Calculated properties

Formula; Symmetry; System; Functional; Remark; Result
clean C54-TiSi2(001); -; "surface Ti atom (bonded to 8 Si, and to P of the adsorbate; 0.1 Å below the adsorbate-free surface's top heavy atom) beside intact adsorbed PCl3, coverage = 0.64/nm2"; r²SCAN on r²SCAN+rVV10 geometries; "the thin slab distorts; the surface is metastable, as it has a lower form; at best metastable, as a reacted form is lower"; "ground-state q_Bader(Ti) 1.19 e; Bader atomic charge q(Ti) in the core-hole final state, hole charge counted 0.77 e"
GaAlAs2 in the P-4m2 structure with 3.12% substitution of Al by Zn (3.4×10²⁰ cm⁻³); -; ordered alloy, periodically repeated neutral dopants, lattice constants fixed at the undoped r2SCAN values, no SOC; LAK on r²SCAN geometries; not checked against measurements; "host-core-aligned shift of the valence band maximum (VBM) with doping 0.073 eV; fraction of spectral weight preserved at the valence band edge 92 %; zinc character of the valence band edge 2.3 %; host-core-aligned shift of the conduction band minimum (CBM) with doping 0.022 eV; Bloch character retained by the conduction band edge 99 %; Zn contribution to the conduction band minimum 0.1 %"
single As vacancy near where HfO2 meets the In-terminated (001) face of InAs; -; 1.9 Å into the InAs from interface 1, the upper cation-terminated (001) face of InAs against HfO2, at a site bonded to 4 In, Fermi level at the VBM of InAs, against grey As; HSE06 hybrid DFT; "one site in one model; includes a wider rearrangement of the stack; not converged with the cell's size; not checked against measurements"; "defect formation energy in charge state -1 3.36 eV; defect formation energy in charge state -3 5.53 eV"
otherwise pristine Si(001)-2×1 surface except for one P atom located just underneath the site; -; "reaction SiH2Cl* → SiHCl* + H* (decomposition of an adsorbed fragment; the group's H moves to a surface Si atom that is three or more bonds from its site, and its Si atom bonds to a surface Si atom that is two bonds from its site) at the two atoms of one dimer (Si-SiH2Cl and Si-Cl), periodic surface cell, 2.36 nm²"; transition-state theory on HSE06-D3(BJ)//r²SCAN+rVV10; "r2SCAN+rVV10 missed its lab check on barriers; a bare dimer is flat rather than buckled in some state; a spin crossing wasn't calculated; its electronic state is in doubt; the reference surface relaxed to a lower form"; "base-10 logarithm of the barrier-crossing rate constant in s⁻¹ at 400 °C 5.7; base-10 logarithm of the barrier-crossing rate constant in s⁻¹ at 600 °C 7.4"
CCCHCO/Ir(100); -; -; rev-vdW-DF2; -; "shortest C–Ir bond length between adsorbate and surface 2.00 angstrom; r_max(C–C), adsorbate-internal bonds 1.51 angstrom; C-H bond length of the adsorbed species 1.10 angstrom; C-O bond length of the adsorbed species 1.21 angstrom"
amorphous indium gallium oxide with an atomic In:Ga ratio of 2:1; -; "O atom (bonded to 2 In and 2 Ga; 2.93 Å from the defect) at an O vacancy holding one H (charge +1; as H on metal; the missing O was bonded to 4 In; nearest metals In at 2.2 Å, In at 2.2 Å, In at 2.5 Å, In at 2.6 Å and Ga at 3.6 Å)"; r2SCAN meta-GGA; "not checked against measurements; a learned potential made the glass; without the cell's charged background, about 0.2 eV higher per unit of positive charge; with the core hole its sign may differ"; "O 1s XPS binding energy shift (initial-state approximation) referenced to the mean of all O sites in the defect-free film 0.46 eV; O 1s binding energy shift without final-state effects, relative to the same atom in the absence of the defect 0.05 eV"
amorphous indium zinc oxide with an atomic In:Zn ratio of 2:1; -; O atom (neighbours In at 2.09 Å (which has 6 O), In at 2.12 Å (6 O), In at 2.12 Å (6 O)), undefected host, quenched structure no. 7, broadening width 1 eV, energies corrected to reproduce the experimental peak in ZnO; r²SCAN with half a core hole; "such values missed their lab check; a learned potential made the glass"; "O K-edge absorption onset at a cross section of 0.25 Mb 531.33 eV; absorption-weighted mean photon energy ⟨E⟩ at the O K edge from 528 to 548 eV 538.23 eV; position of the 1st of 2 absorption peaks at the O K edge 533.1 eV; energy of the 2nd of 2 maxima in the oxygen K-edge X-ray absorption spectrum 538.6 eV"
a-Si3N4 with coverages of 4.3 nm⁻² for F and 4.3 nm⁻² for NH; -; etch step F2(g) → F (on a further H) + F (on a further Si), with the surface's N-Si and Si-N and N-H and Si-N parted, which frees HF, with the surface's N-Si, N-Si and N-N formed (the first reaction of F2 near the Si-N back bond (to *NH) of (*N)2(*NH)SiF), at a site with one Si that starts bonded to F at 1.59, N at 1.69, N at 1.80 and N at 1.84 Å, 1.16 nm² cell; HSE06-D3(BJ)//r²SCAN+rVV10; "not checked against measurements; its edge-sharing tetrahedra may be unusually reactive; one patch of a glass that a learned potential made; one site of one small amorphous model; other bonds change too; the surface is metastable, as it has a lower form"; relative energy of the product (separated reactants = 0) -3.47 eV
4H-silicon carbide; -; vacancy–scandium defect pair (V_{Si}–Sc_{Si}), h and k Si sites, moment 2 μB for q = -1 and 3 μB for q = -2, metastable structure for q = -1; HSE06 hybrid DFT; "the same atoms are lower as another defect; may be a broken-symmetry spin state; the spin is unsure; the pair isn't bound at some charges; such barriers missed their lab check, and real ones can be far lower"; "classical electron capture barrier at charge -1 from the configuration coordinate diagram 1.64 eV; Marcus barrier for electron capture in charge state -1 1.62 eV; classical h⁺ capture barrier (CCD curve crossing, q_initial = -2) 2.48 eV; Marcus-theory energy barrier to hole capture, initial charge -2 2.20 eV"
aqueous Si-Si bond cleavage of SiHF-Si by F⁻ plus NH4⁺, ten-atom silicon cage capped with H, edge site, as on the (100) face (cluster model); -; 1 M pre-complexed etchant, +3 explicit H2O, associative route; ωB97M-V/C-PCM//B3LYP-D4; "this method missed its lab check; no saddle was found, so a constrained structure stands in for it; in ωB97M-V/SMD it lies below a neighboring minimum, so is no barrier from that side"; ΔG‡ of TS2 (Si–Si scission, 25 °C) measured from the separated reactants 49.3 kJ/mol
bare diamond(100), with symmetric dimers (2×1); -; "surface C atom (bonded to H and 3 C; 0.1 Å above the adsorbate-free surface's top heavy atom) beside reacted acetylacetone (enol) (split into C5H7O2 (on C) and H (on C)), coverage 0.99 per nm²"; r²SCAN+rVV10; other products may be lower; "C-H bond distance 1.08 angstrom; shortest C-C bond distance 1.52 angstrom; largest bonded C–C distance 1.62 angstrom"
monoclinic HfO2(001) film with Ti3AlC(001) top and bottom electrodes; -; "C atom (bonded to 5 Ti at 2.00 to 2.11 Å; 2.0 Å from the defect's centre; 2.2 Å into the electrode from the electrode's other outer plane) at a Ti vacancy (4.1 Å into the electrode from the electrode's outer plane) in a stack"; PBEsol ΔSCF on r²SCAN geometries; "atoms' shifts narrowly missed their lab check; one small model of the interface; the stack's own moments are left out"; "XPS binding-energy shift of C 1s from the same atom's defect-free value -0.37 eV; C 1s core-level shift in the initial-state approximation, with respect to the same atom in the absence of the defect -0.23 eV; final-state (screening) contribution to the C 1s binding energy shift relative to the same atom in the defect-free structure -0.14 eV"
diamond cubic Si; Fd-3m; Al on Si's site next to Se on Si's site, charge 0, spin 1/2, about C3v symmetry, nucleus: Si with 3 Si at 2.34 Å and 1 Se at 2.50 Å, with the most spin, mean of 3 alike; PBEsol on HSE06 geometries; probably depends on the cell's size; integrated spin magnetization in the atom's Voronoi volume 0.095 electrons
an In vacancy with added 2 H near the interface of amorphous HfO2 on amorphous In2O3; -; 3.0 Å into the amorphous In2O3 from interface 1; TASK; "one site in one model; one charge is only metastable; the glass itself may hold the carrier; includes a wider rearrangement of the stack; the same calculation in HSE06 missed its lab check"; "ε(+5/+3) − E_VBM, a-In2O3 -0.07 eV; ε(+2/+1) − E_VBM, a-In2O3 -0.70 eV"
H2O* → OH* + H* on acac-precovered Rh(211) (1.7 acac/nm²); -; 1.78 nm² cell, acac: acetylacetonate; r²SCAN+rVV10//rev-vdW-DF2; "not checked against measurements; the slab's lower magnetic state isn't used"; reaction energy with each species adsorbed separately -0.34 eV
oxygen vacancy near the a-ZrO2/a-SiO2 interface; -; 2-coordinated site (all Si) in amorphous SiO2, 5.6 Å away from interface 2; HSE06 hybrid DFT; one site in one model; "M_tot (spin) for charge state +2 0.00 Bohr magnetons; shortest Si-Si distance across the vacancy in charge state +2 4.17 angstrom"